{"compound": "Mn2SnSe4", "space_group": "Cmmm", "system": "on the lattice of Mn2SnS4", "method": "AM05", "DOS within ~0.2 eV of E_F [states/eV per atom]": 0.258, "maximum site-projected spin moment [μB]": 3.912}
{"compound": "Zn2HgCdS4", "space_group": "Amm2", "method": "DFT (PBEsol)", "lowest zone-center optical phonon frequency (negative if imaginary) [1/cm]": 30.16}
{"compound": "RhPtScMg", "space_group": "F-43m", "method": "DFT (r2SCAN)", "remark": "doubtful: the average over energy may be far from the value at the Fermi level itself, and can even change the other way", "DOS within ~0.2 eV of E_F [states/eV per atom]": 0.452}
{"compound": "AuNi4Zr", "space_group": "F-43m", "method": "HISS", "calculated energy gap [eV]": 0.00}